Simulation summary

With MACE-MPA-0 (machine-learned potential), we obtain for a NbRhSb(110) slab [F$\bar{4}$3m, #216] (slab thickness = 10.9 Å) a surface energy of 1.38 J/m2.

With r2SCAN meta-GGA, we obtain for a LaCu$_3$P$_2$(100) slab [C2/m, #12] (slab thickness = 6.6 Å) a surface energy of 1.47 J/m2.

Calculations on a Hf$_2$Co$_2$In(100) slab [P4/mbm, #127] (slab thickness = 7.1 Å) with DFT (PBEsol) yield a surface energy of 2.02 J/m2.

Calculations on the (001) surface of MgZrCo [Cmcm] (11.9 Å film) with MACE-MPA-0 (machine-learned potential) yield a surface energy of 1.40 J/m2.

Calculations on the (110) surface of Cs2AgGaCl6 [Fm-3m] (14.3 Å film) with r2SCAN meta-GGA yield a surface energy of 0.23 J/m2.

Calculations on an Ir$_2$Pt(010) slab [Cmcm, #63] (slab thickness = 11.6 Å) with DFT (PBEsol) yield a surface energy of 2.54 J/m2.

With MACE-MPA-0 (machine-learned potential), we obtain for a CdCo$_2$F$_6$(10$\bar{1}$0) slab [P$\bar{3}$1m, #162] (slab thickness = 13.4 Å) a surface energy of 0.62 J/m2.

Calculations on the (100) surface of Ta2RuSi2 [C2/m] (8.6 Å film) with DFT (PBEsol) yield a surface energy of 2.53 J/m2.

Calculations on a HgZn$_4$S$_3$Te$_2$(11$\bar{2}$0) slab [R3m, #160] (slab thickness = 6.1 Å) with PBEsol+D3(BJ) yield a surface energy of 0.62 J/m2.

With r2SCAN+rVV10, we obtain for a LuB$_{12}$(001) slab [Fm$\bar{3}$m, #225] (slab thickness = 7.4 Å) a surface energy of 4.28 J/m2.

With r2SCAN+D3(BJ), we obtain for the (100) surface of WTi2VO8 [Cmmm] (9.8 Å film) (remark: not the ground state) a surface energy of 1.22 J/m2.

Calculations on a ZnSb$_2$(100) slab [P4$_3$2$_1$2, #96] (slab thickness = 8.9 Å) with HSE06 hybrid DFT yield a surface energy of 0.47 J/m2.

Calculations on a ScNi$_2$Sb(11$\bar{2}$0) slab [P6$_3$/mmc, #194] (slab thickness = 10.5 Å) with PET-OMat-S (machine-learned potential) yield a surface energy of 1.29 J/m2.

With DFT (PBEsol), we obtain for an ε-Ti$_2$N(001) slab [P4$_2$/mnm, #136] (slab thickness = 4.5 Å) a surface energy of 2.91 J/m2.

Calculations on a NiSi(100) slab [Pmmn, #59] (slab thickness = 8.8 Å) with r2SCAN meta-GGA yield a surface energy of 1.63 J/m2.

Calculations on a RaAg$_2$SnSe$_4$(010) slab [I222, #23] (slab thickness = 11.3 Å) with DFT (PBEsol) yield a surface energy of 0.25 J/m2.

Calculations on an UPdGa(10$\bar{1}$0) slab [P$\bar{6}$2m, #189] (slab thickness = 17.6 Å) with MACE-MPA-0 (machine-learned potential) yield a surface energy of 1.48 J/m2.

With HSE06 hybrid DFT, we obtain for a Zr$_4$NiBi$_2$(101) slab [I4/mcm, #140] (slab thickness = 11.5 Å) (remark: doubtful: it includes the strain energy of another functional's geometry) a surface energy of 1.43 J/m2.

Calculations on a L12 AuCu$_3$(311) slab [Pm$\bar{3}$m, #221] (slab thickness = 4.5 Å) with r2SCAN meta-GGA yield a surface energy of 1.52 J/m2.

Calculations on a Zr$_2$Pd$_3$NiAl$_2$(11$\bar{2}$0) slab [P3m1, #156] (slab thickness = 4.2 Å) with MACE-MPA-0 (machine-learned potential) yield a surface energy of 1.65 J/m2.

With HSE06 hybrid DFT, we obtain for a Nb$_2$Co$_3$Cu(010) slab [Ama2, #40] (slab thickness = 12.3 Å) (remark: doubtful: it includes the strain energy of another functional's geometry) a surface energy of 2.28 J/m2.

Calculations on the (0001) surface of Sc6Sn2O [P-3m1] (5.1 Å film) with r2SCAN+D3(BJ)-ATM yield a surface energy of 1.43 J/m2.

Calculations on a MgAu$_3$Zn$_4$(010) slab [C2/m, #12] (slab thickness = 5.5 Å) with HSE06 hybrid DFT (remark: doubtful: it includes the strain energy of another functional's geometry) yield a surface energy of 1.10 J/m2.

Calculations on the (110) surface of NbW2Mo [Fm-3m] (4.5 Å film) with DFT (PBEsol) yield a surface energy of 3.13 J/m2.

Calculations on a Sr$_3$SSe$_2$(11$\bar{2}$0) slab [P$\bar{3}$m1, #164] (slab thickness = 4.3 Å) with r2SCAN+D3(BJ)-ATM yield a surface energy of 0.80 J/m2.

With WC, we obtain for a V$_2$CoPd(110) slab [P4/mmm, #123] (slab thickness = 5.5 Å) (remark: doubtful: it includes the strain energy of another functional's geometry) a surface energy of 2.67 J/m2.

Calculations on the (101) surface of Rb2PdI6 [I4/m] (12.7 Å film) with DFT (PBEsol) yield a surface energy of 0.08 J/m2.

Calculations on a Ge$_2$Sb$_2$SeTe$_4$(010) slab [Cm, #8] (slab thickness = 5.9 Å) with DFT (PBEsol) yield a surface energy of 0.16 J/m2.

Calculations on a CaNi$_2$P$_4$(100) slab [Fddd, #70] (slab thickness = 5.1 Å) with DFT-LDA (remark: doubtful: it includes the strain energy of another functional's geometry) yield a surface energy of 1.06 J/m2.

With HSEsol, we obtain for a TaNbWMo$_3$(100) slab [P2$_1$/m, #11] (slab thickness = 13.5 Å) (remark: doubtful: it includes the strain energy of another functional's geometry) a surface energy of 3.39 J/m2.

With PET-OMAD-S (machine-learned potential), we obtain for a NbAuSe$_2$(11$\bar{2}$0) slab [P6$_3$/mmc, #194] (slab thickness = 8.5 Å) a surface energy of 0.90 J/m2.

Calculations on a pyrite-type GeN$_2$(001) slab (slab thickness = 9.4 Å) with DFT (PBEsol) yield a surface energy of 1.82 J/m2.